Task: estimate the PBEsol result for the band of the Si-O stretch of O bonded to Si and Zr (one mode per cell) at the reacting site before the step Zr-O-H* + Hf(NMe2)4 → Zr-O-Hf(NMe2)3* + HNMe2 (earlier: ZrCl4 binds at O-H and loses Cl as HCl, then H2O replaces the grafted group's Cl with OH, releasing HCl (three times)) on (101) surface of α-cristobalite SiO$_2$ with 4.9 Q³ silanols/nm² (1.6 nm² cell) (remark: not checked against measurements).
Answer: IR intensity per cell with the field normal to the surface 300 km/mol

Task: estimate the rev-vdW-DF2 result for the band of the symmetric stretch of H bonded to Ge and Si (one mode per cell) at the reacting site after the step Ge2H6(g) → Ge2H5* + H* (at neighbouring atoms of two dimers in one row (bare Si and bare Ge)) on adsorbate-free Si(001)-(2x1) (2.4 nm² cell) (remark: not checked against measurements; the product may have lower forms).
Answer: IR intensity per cell with the field normal to the surface 0.0 km/mol

Q: What does rev-vdW-DF2 give for the band of the symmetric N-H stretch of weakly hydrogen-bonded NH2 bonded to Si (one mode per cell) at the reacting site before the step N-H* + SiHCl3 → N-SiHCl2* + HCl on (0001) surface of β-Si$_3$N$_4$ bearing 6.0 NH$_2$ and 6.0 NH per square nanometer (1.5 nm² cell) (remark: not checked against measurements)?
A: The IR intensity per cell with the field normal to the surface is 0.1 km/mol.